formula & case & functional & remark & barrier to permeation (highest point of the easiest path through the glass, relative to the free gas) [eV] & barrier to diffusion (highest point of the easiest path through the glass, relative to the lowest site) [eV] \\
\hline
standard-density a-SiO$_2$ network prepared by the bond-switch technique & one Ar atom, closest guest–host pair Ar···O at 2.62 Å, in one cell's bottleneck, bounded by a ring of 7 Si plus 7 O and centred 2.22 Å from the nearest atom of the glass without the guest & r2SCAN on r2SCAN+rVV10 geometries & the same calculation in r2SCAN+rVV10 missed its lab check on average over such films; the glass is a bond-switching model & 1.54 & 1.62 \\